Simulation summary

Experimentally, unstrained Ge3 Zr5 (P63/mcm) has a band gap of 0 eV (metallic, no gap).
Q: What does DFT (PBE) give for Ge3 Zr5 [P6_3/mcm] (uniaxially strained by +2% along [0001])?
A: The computed energy gap is 0.0 eV.

In the lab, GaP0.75As0.25 (alloy, F-43m) shows a band gap of 2.12 eV (300 K, indirect, single-crystal epitaxial film, optical measurement).
Task: estimate the GW (G₀W₀@PBEsol) result for Ga4P3As [Amm2] (at 3 GPa).
Answer: computed energy gap 1.9 eV

Task: estimate the HSE06@PBE result for a sheet of Bi2Te2Se (on the lattice of Bi2Te2S).
Answer: computed energy gap 1.6 eV

Task: estimate the vdW-DF2 result for N1 Tc1 [F-43m].
Answer: computed energy gap 0.0 eV

Task: estimate the GW (G₀W₀@LDA) result for Bi1 Ca1 Mg2 P1 [P3m1] (+2.4% (11-20) biaxial strain).
Answer: computed energy gap 0.7 eV

Task: estimate the HSE06 hybrid DFT result for Ba1 In2 [P4/nmm] (uniaxially strained by -1.5% along [110]).
Answer: computed energy gap 0.0 eV

Task: estimate the DFT-LDA result for CsTlHBr [P4mm].
Answer: computed energy gap 1.7 eV

Task: estimate the DFT (PBE) result for tetragonal zircon BiVO4 [I41/amd] (-2.4% biaxial strain in the (001) plane).
Answer: computed energy gap 2.4 eV

Q: What does LAK give for GaAlNP [P3m1] (-3% uniaxial strain along [11-20])?
A: The computed energy gap is 0.0 eV.

Q: What does PBE+rVV10L give for Ge1 Sc2 Te4 [I-4m2]?
A: The computed energy gap is 0.2 eV.

Measurements on SiC (P63mc) find a band gap of 3.2 eV (2H).
Q: What does PW91 give for wurtzite SiC (initially wurtzite)?
A: The computed energy gap is 2.3 eV.

Task: estimate the DFT-LDA result for Hf2CoNiSi2 [R3m] (+1% uniaxial strain along [0001], other dimensions held).
Answer: computed energy gap 0.0 eV

Q: What does PBEsol0 give for F6 Li2 Mn1 [P4_2/mnm]?
A: The computed energy gap is 5.8 eV.

Task: estimate the DFT-LDA result for Ba2SnTiO6 [Pmm2].
Answer: computed energy gap 2.3 eV

Q: What does DFT (PBEsol) give for Cd1 I2 Mg3 N2 [Cmm2] (uniaxially strained by +1.6% along [010])?
A: The computed energy gap is 0.9 eV.

Task: estimate the HSE06@PBE result for N8 Si5 Zr1 [I-4] (uniaxially strained by -0.8% along [100]).
Answer: computed energy gap 4.5 eV